Calculated properties

BaZnO2 (barium zinc oxide) [Cmcm] by DFT (r2SCAN) -> static dielectric constant 17.1
Ca2PtIn [P4/mmm] by PET-MAD-S 1.6 (machine-learned potential) -> G_Hill 23.77 GPa, Hill Young's modulus E_H 61.50 GPa, elastic modulus C11 80.13 GPa, elastic modulus C12 31.62 GPa, elastic modulus C13 44.03 GPa, elastic modulus C33 52.82 GPa
ordered W0.5Mo0.5Se2 [Cm], at 2 GPa by HSE06+D3 -> frequency of the lowest Γ-point optical mode (negative values denote imaginary frequencies) 108.1 cm-1
RbLiHgF6 (rubidium lithium mercury fluoride) [P312] by DFT (r2SCAN) -> cell volume per atom 17.3 Å3/atom
LiAgHgSiSe3Te [P1] by optB88-vdW -> computed lowest direct band-gap energy E_dir 0.441 eV
HfPt2Ga intermetallic [P63/mmc], +1.5% biaxial strain in the (11-20) plane, other dimensions held by DFT (PBEsol) -> frequency of the lowest Γ-point optical mode (negative values denote imaginary frequencies) 58.59 cm-1
RhClBr2 [C2/m] by MACE-MPA-0+D3(BJ) (machine-learned potential) -> formation energy from the elements -0.77 eV per atom
Cs2Rb6Te3Se [Fmm2] by N12 -> cell volume per atom 51.6 Å3/atom
Hg2Zn4SeTe5 [P3m1] by MACE-MPA-0 (machine-learned potential) -> frequency of the lowest Γ-point optical mode (negative values denote imaginary frequencies) 19.79 cm-1
BaSrAl2Ga2O8 [P-3], +0.5% biaxial strain in the (0001) plane by DFT (PBEsol) -> cell volume per atom 14.0 Å3/atom
SnSe2 (tin selenide) [I-42d] by DFT (r2SCAN) -> static dielectric constant 10.0 [observed: SnSe2 (P-3m1): static permittivity 23.2 (in the basal plane, infrared reflectivity)]
MnInNO [Pmc21] by DFT (r2SCAN) (remark: not the ground state) -> cell volume per atom 14.5 Å3/atom